With DFT (PBEsol), we obtain for a neutral C interstitial in CaY2Rh9 [C2/m] (36-atom cell, from the pure elements) an E_f of 1.20 eV.